{"formula": "orthorhombic copper(II) metasilicate", "sg": "Pmma", "xc": "DFT-r2SCAN", "remark": "not the ground state", "maximum atom-resolved spin moment [Bohr magnetons]": 0.695}
{"formula": "monoclinic Sn3HfO8", "sg": "P2", "xc": "DFT-HSE06", "average distance between Sn and its 6 nearest neighbours [angstrom]": 2.069, "average distance between Hf and its 6 nearest neighbours [angstrom]": 2.080}